Simulation summary

GaAl2PSb2 (space group Cm), (010) surface, 4.2 Å film | DFT-LDA (remark: doubtful: it includes the strain energy of another functional's geometry) | surface energy per unit area: 0.66 J/m2
orthorhombic W3TiN4 (space group #44), (100) surface, 7.1 Å thin film | r2SCAN meta-GGA | surface energy per unit area: 2.54 J/m2
hexagonal Al2GaC (space group #194), (10-10) surface, 10.6 Å thin film | HSE06 hybrid DFT (remark: doubtful: it includes the strain energy of another functional's geometry) | surface energy per unit area: 1.53 J/m2
orthorhombic Hf3Se (space group #63), (110) surface, 10.1 Å thin film | DFT (PBEsol) | surface energy per unit area: 1.87 J/m2
orthorhombic Pd3Cs2S4 (space group #69), (110) surface, 5.4 Å thin film | HISS (remark: doubtful: it includes the strain energy of another functional's geometry) | surface energy per unit area: 0.68 J/m2
rhombohedral Al3Ag2 (space group #166), (0001) surface, 10.8 Å thin film | r2SCAN+D4 (remark: doubtful: it includes the strain energy of another functional's geometry) | surface energy per unit area: 1.30 J/m2
Sr2GaNbO6 (space group I4/m), (100) surface, 5.5 Å film | DFT (PBEsol) | surface energy per unit area: 0.99 J/m2
Mg2Pt4Pd2B (space group I4/mmm), (101) surface, 9.3 Å film | r2SCAN meta-GGA | surface energy per unit area: 1.70 J/m2
monoclinic Rb2HOCl (space group #11), (100) surface, 12.5 Å thin film | sX-LDA (remark: doubtful: it includes the strain energy of another functional's geometry) | surface energy per unit area: 0.25 J/m2
Lu2O2Se (space group P-3m1), (11-20) surface, 7.4 Å film | r2SCAN meta-GGA | surface energy per unit area: 1.23 J/m2
rhombohedral Pt4B (space group #166), (0001) surface, 5.3 Å thin film | MACE-MPA-0 (machine-learned potential) | surface energy per unit area: 1.20 J/m2
ScSe2 (space group C2/m), (001) surface, 15.7 Å film | r2SCAN meta-GGA | surface energy per unit area: 0.38 J/m2
tetragonal Ni5Co4 (space group #139), (001) surface, 5.2 Å thin film | r2SCAN meta-GGA | surface energy per unit area: 2.51 J/m2
WAs2 (space group C2/m), (010) surface, 4.9 Å film | DFT-LDA (remark: doubtful: it includes the strain energy of another functional's geometry) | surface energy per unit area: 1.81 J/m2
tetragonal NiZnLaGe2 (space group #119), (100) surface, 6.2 Å thin film | r2SCAN meta-GGA | surface energy per unit area: 1.31 J/m2
Pt2NiSi4 (space group R-3m), (11-20) surface, 9.4 Å film | HISS (remark: doubtful: it includes the strain energy of another functional's geometry) | surface energy per unit area: 1.43 J/m2
Mg3PdAu (space group Cmcm), (010) surface, 7.9 Å film | r2SCAN+rVV10 (remark: doubtful: it includes the strain energy of another functional's geometry) | surface energy per unit area: 0.86 J/m2
orthorhombic ScLaC (space group #59), (010) surface, 18.3 Å thin film | HSE06 hybrid DFT (remark: doubtful: it includes the strain energy of another functional's geometry) | surface energy per unit area: 0.90 J/m2
monoclinic ZrBa2Li2S5 (space group #12), (010) surface, 8.0 Å thin film | DFT (PBEsol) | surface energy per unit area: 0.58 J/m2
FePt2 (space group I4/mmm), (001) surface, 11.3 Å film | MACE-MPA-0 (machine-learned potential) | surface energy per unit area: 1.51 J/m2
monoclinic HfCu2SSe2 (space group #12), (001) surface, 19.9 Å thin film | PET-MAD-S 1.6+D3(BJ) (machine-learned potential) | surface energy per unit area: 0.63 J/m2
triclinic ordered TiTa0.5Nb1.5 (space group #2), (010) surface, 10.7 Å thin film | SOGGA (remark: doubtful: it includes the strain energy of another functional's geometry) | surface energy per unit area: 2.50 J/m2
cubic CaSrSi (space group #216), (110) surface, 7.8 Å thin film | vdW-DF-C09 (remark: doubtful: it includes the strain energy of another functional's geometry) | surface energy per unit area: 0.88 J/m2
Ti2ZnGe3 (space group Amm2), (010) surface, 7.3 Å film | HSE06 hybrid DFT (remark: doubtful: it includes the strain energy of another functional's geometry) | surface energy per unit area: 1.96 J/m2